YGdRb2Te4 (space group P-3m1) by r2SCAN+rVV10 => electrons per atom (filled shells, Te 5s) 1.7, band centre from the valence band top (filled shells, Te 5s) -9.96 eV, electrons per atom (filled shells, Te 5p) 4.8, band centre from the valence band top (filled shells, Te 5p) -1.58 eV
Cu3ErBa2O6 (space group P4/mmm) by r2SCAN shifted to the HSE06 gap (remark: 4f levels left out) => calculated onset above band gap 0.68 eV, onset of direct absorption at 10 per μm 3.71 eV, direct absorption at 589 nm 0.00 per μm, efficiency of an ideal solar cell 0.5 μm thick by direct absorption 2.4 %
CuNi2Ti (space group Pmmn) by DFT-r2SCAN => electrons per atom (filled shells, Ti 3d) 3.0, band centre from the Fermi level (filled shells, Ti 3d) -2.42 eV, electrons per atom (filled shells, Ni 3d) 8.9, band centre from the Fermi level (filled shells, Ni 3d) -2.05 eV, electrons per atom (filled shells, Cu 3d) 9.7, band centre from the Fermi level (filled shells, Cu 3d) -3.45 eV
In6Mg5Sc (space group Immm) by DFT-r2SCAN => reflectance (450 nm) 72 %, reflectance (550 nm) 70 %, reflectance (633 nm) 72 %, reflectance (650 nm) 72 %
IrSc2CoO8 (space group Cmmm) by r2SCAN+U => field gradient Vzz (Co) 5.36 ×10²¹ V/m², field gradient's asymmetry (Co) 0.77, quadrupole coupling size (Co) 54.4 MHz, highest NQR line (Co) 10.9 MHz, field gradient Vzz (Sc) -1.87 ×10²¹ V/m², field gradient's asymmetry (Sc) 0.47
C15H9N (space group Fdd2) by r2SCAN+rVV10 => mean electron mass 1.50 m_e
Rh8LaCa3 (space group R3m) by DFT-r2SCAN (remark: metallic, and in good metals electrons carry most of the heat) => bulk over shear modulus 2.76, longitudinal sound speed 4.96 km/s, transverse sound speed 2.45 km/s, mean sound speed 2.75 km/s, Debye temperature 313 K, minimum lattice thermal conductivity 0.80 W/(m K)
Sn6AsTe3S2 (space group C2/m) by r2SCAN+rVV10 => permittivity at 633 nm (ε1) -6.2, permittivity at 633 nm (ε2) 51